Simulation summary

r2SCAN predicts that Ti6CoAl2 (P-62m) has a net magnetic moment μ of 0.0 Bohr magnetons per atom.
r2SCAN gives Ba2PtCuAl4 (Amm2) a stiffness coefficient c11 of 107 GPa, a stiffness coefficient c12 of 35.1 GPa, a stiffness coefficient c13 of 31.8 GPa, a stiffness coefficient c22 of 127 GPa, a stiffness coefficient c23 of 30.2 GPa and a stiffness coefficient c33 of 77.9 GPa.